Calculated properties

Q: What does r2SCAN+rVV10 give for a neutral Ag vacancy in Y2AgSe (Cmcm) (Ag-rich)?
A: The formation energy E_f is 1.26 eV.

Q: What does LDA give for ScHf₅N₆ (C2/m)?
A: The enthalpy of formation is -2.18 eV atom⁻¹.

Q: What does r2SCAN+U give for Sr2YCu2NbO8 (P4/mmm)?
A: The largest local moment is 0.61 μ_B, the saturation magnetization is 0.00 T and the E(lowest non-FM order) − E(FM) is -176 meV per magnetic atom.

Q: What does RPBE give for a (114) slab of Pd₄ZnSi (Pnma)?
A: The work function is 4.62 eV.

Task: estimate the r2SCAN result for a (112̄) slab of LaCuW₂O₈ (P1̄).
Answer: surface energy γ 0.62 J/m^2

Q: What does r2SCAN give for the (11-3) surface of CrGeO2 (R-3m)?
A: The ΔE_ads of undissociated H₂ at the r²SCAN level is -0.19 eV.

Q: What does r2SCAN give for a (112̄1) slab of Fe2P-type Pd₂Ge (remark: on the second side of (11−21), with the saddle 0.64 eV below the gas)?
A: The dissociative adsorption barrier of gas-phase H₂S (r2SCAN) is 0.00 eV.

Task: estimate the the study of adsorption in HSE06 (starting from r2SCAN's structures) result for a (001) slab of Nb₂S (C2/m).
Answer: DFT-HSE06 adsorption energy of atomic hydrogen -0.37 eV

Task: estimate the r2SCAN result for a (211) slab of GdMnB₄ (Pbam).
Answer: work function 3.83 eV

Q: What does r2SCAN+DMFT at 600 K with a fixed double counting give for CsCl-type MnRh (double counting: fixed, kelvin: 600)?
A: The magnetic-ion PDOS normalized to the total DOS at the poorer DMFT gap edge (0 when the gap is absent or determined by a wide band) is 0.00 %.

Q: What does r2SCAN give for osmium disilicide (Cmce)?
A: The volume is 14.1 Å³/atom.

Task: estimate the r2SCAN result for TmNi₄Ge (Cmmm) (remark: 4f moments left out).
Answer: net spin moment 0.00 μB/atom

Q: What does r2SCAN give for magnesium antimonate (Pbcn)?
A: The density ρ is 5.94 g cm⁻³, the decomposition energy (negative if stable) is 105 meV/atom and the cohesive energy per atom is 4.50 eV atom⁻¹.
As measured, MgSb2O6 (bystromite, P42/mnm) has a density of 5.7 g/cm³ (natural mineral).

Q: What does G0W0 with spin-orbit coupling give for YSb₇(PO₄)₈ (Cm)?
A: The calculated band-gap energy is 6.17 eV.

Task: estimate the r2SCAN result for BaPtGe₂ (Cmcm).
Answer: enthalpy of formation -0.77 eV atom⁻¹

Task: estimate the r2SCAN result for interstitial O in Co2Si (Pnma).
Answer: single-atom oxygen binding energy in the host 0.17 eV, lattice volume expansion due to a single oxygen interstitial 10.4 Å³ and Δμ_tot of the cell upon incorporation of a single O atom 1.34 μ_B